* Mg2SbAs3 (C2): PBEsol ΔH$_{f}$ -0.3 eV per atom
* ScIn$_{2}$Al (I$\bar{4}$m2, tetragonal): LDA calculated E$_{gap}$ 0.0 eV
* Sr$_{2}$SiAl$_{7}$ (P$\bar{4}$m2, tetragonal): PBEsol (remark: doubtful) c-axis electron-phonon resistivity at room temperature 145.6 micro-ohm cm
* MnNi$_{5}$ (Cmmm, orthorhombic), keeping the TaNi$_{5}$ lattice: AM05 magnetization M 1.1 μB/atom
* NbV$_{2}$C$_{2}$ (R$\bar{3}$m, rhombohedral): HSE06 volume per atom 11 Å^3/atom
* Ir$_{2}$PdGe$_{3}$ (P4/mmm, tetragonal): HSE06 D(E) averaged from about 0.2 eV below to about 0.2 eV above E$_{F}$ 0.476 states/eV per atom
* CsZnBiF$_{6}$ (P312, trigonal), biaxial ε$_{∥}$ = -0.5%, (10$\bar{1}$0) plane: rev-vdW-DF2 calculated lowest direct band-gap energy E$_{dir}$ 4.653 eV
* TiMo$_{2}$VSi$_{4}$ (Pmm2, orthorhombic): AM05 D(E) averaged from about 0.2 eV below to about 0.2 eV above E$_{F}$ 0.567 states/eV per atom
* Ge5SSe3Te (R3m), at 1.5 GPa: HSEsol+SOC calculated lowest direct band-gap energy E$_{dir}$ 0.524 eV
* MgCdGe$_{2}$As$_{4}$ (I$\bar{4}$, tetragonal), under 1 GPa pressure: SCAN volume per atom 24 Å^3/atom
* InGaAl2P4 (P-42m, tetragonal), ε_[001] = +2.4%, uniaxial: PBEsol calculated E$_{gap}$ 1.3 eV
* AgIn (P21/m): PET-MAD-S 1.6 (machine-learned potential) volume per atom 21 Å^3/atom